Simulation summary

tetragonal (P4mm) PbZr$_{0.5}$Ti$_{0.5}$O$_3$(001) sandwiched between short-circuited Ni(001) electrodes, 16 cation planes thick, ending in (Zr,Ti)O2 below and PbO above, ordered alloy, fcc Ni strained to fit the film, single domain, polarized away from the top interface; RPBE on r2SCAN+rVV10 geometries (remark: the same calculation in HSE06 missed its lab check; an interface reacted; carriers spilled into the film in r2SCAN+rVV10, so barriers and fields reflect a pinned band edge, not the interface); electron barrier (interface that the polarization points away from): 0.99 eV; electron barrier (interface that the polarization points toward): -0.23 eV; hole barrier (interface that the polarization points away from): 1.51 eV; hole barrier (interface that the polarization points toward): 2.73 eV